Computed values

## aqueous [Sr(C6H4O2)(H2O)6], dodecahedral, singlet, ligand bound by 2 phenolic O; ligand, in any protonation state: catecholate
B3LYP-D4/C-PCM with 12 explicit outer waters results
mean bond length from Sr to the ligand's phenolic O: 2.562 Å
mean Sr–O(water) bond distance: 2.694 Å
count of donated hydrogen bonds to outer-sphere water: 10
number of hydrogen bonds accepted from outer-sphere water molecules: 8